{"compound": "SiGe5N8", "space_group": "Pm", "method": "MACE-MPA-0 (machine-learned potential)", "mixing energy relative to Si3N4 and Ge3N4 in the P63/m structure [meV atom⁻¹]": 7.278}
{"compound": "Si3Ge3N8", "space_group": "Pm", "method": "LAK", "remark": "doubtful: it includes the strain energy of another functional's geometry", "mixing energy relative to Si3N4 and Ge3N4 in the P63/m structure [meV atom⁻¹]": 22.15}